## MnSbSe4 in C2/m
r2SCAN+rVV10 results
Mn 3d contribution to N(EF) in states per eV per Mn atom: 0.31
Sb 5s contribution to N(EF) in states per eV per Sb atom: 0.20
Sb 5p contribution to N(EF) in states per eV per Sb atom: 0.044
Se 4p contribution to N(EF) in states per eV per Se atom: 0.24

## intermetallic Sc3Sn2 in P4/mbm
r2SCAN meta-GGA results
Sc 3d contribution to N(EF) in states per eV per Sc atom: 1.20
Sn 5s contribution to N(EF) in states per eV per Sn atom: 0.025
Sn 5p contribution to N(EF) in states per eV per Sn atom: 0.40

## Gd2Ni12P7 in P-6
r2SCAN meta-GGA results
Gd 5d contribution to N(EF) in states per eV per Gd atom: 0.40
Gd 4f contribution to N(EF) in states per eV per Gd atom: 0.027
Ni 3d contribution to N(EF) in states per eV per Ni atom: 0.54
P 3p contribution to N(EF) in states per eV per P atom: 0.27

## Ni3PS in P21/m
r2SCAN meta-GGA results
Ni 3d contribution to N(EF) in states per eV per Ni atom: 0.86
P 3p contribution to N(EF) in states per eV per P atom: 0.42
S 3p contribution to N(EF) in states per eV per S atom: 0.56

## iron cobalt arsenide FeCoAs6 in C2/m
r2SCAN meta-GGA results
Fe 3d contribution to N(EF) in states per eV per Fe atom: 0.096
Co 3d contribution to N(EF) in states per eV per Co atom: 0.028
As 4s contribution to N(EF) in states per eV per As atom: 0.002
As 4p contribution to N(EF) in states per eV per As atom: 0.019

## ScRu2Ga in Fm-3m
r2SCAN meta-GGA results
Sc 3d contribution to N(EF) in states per eV per Sc atom: 0.38
Ru 4d contribution to N(EF) in states per eV per Ru atom: 1.59
Ga 4s contribution to N(EF) in states per eV per Ga atom: 0.26
Ga 4p contribution to N(EF) in states per eV per Ga atom: 0.31

## lanthanum cobalt phosphide LaCoP in P63/mmc
r2SCAN meta-GGA results
La 5d contribution to N(EF) in states per eV per La atom: 0.49
La 4f contribution to N(EF) in states per eV per La atom: 0.069
Co 3d contribution to N(EF) in states per eV per Co atom: 0.98
P 3p contribution to N(EF) in states per eV per P atom: 0.25

## intermetallic VMo2Cr in F-43m
r2SCAN meta-GGA results
V 3d contribution to N(EF) in states per eV per V atom: 0.46
Mo 4d contribution to N(EF) in states per eV per Mo atom: 0.33
Cr 3d contribution to N(EF) in states per eV per Cr atom: 0.55